{"formula": "Ga2AgAsSe2", "sg": "I-4m2", "case": "(100)-oriented surface, 10.0 Å film", "xc": "r²SCAN", "electron work function [eV]": 4.54}
{"formula": "vanadium monoboride (VB)", "sg": "I41/amd", "case": "(110)-oriented surface, 5.3 Å film", "xc": "r²SCAN", "electron work function [eV]": 4.65}
{"formula": "NiPd2Te4", "sg": "C2/m", "case": "(110)-oriented surface, 7.6 Å film", "xc": "GGA-PBEsol", "electron work function [eV]": 4.71}
{"formula": "chromium diarsenide (CrAs2)", "sg": "Cmc21", "case": "(010)-oriented surface, 11.3 Å film", "xc": "r²SCAN", "electron work function [eV]": 4.96}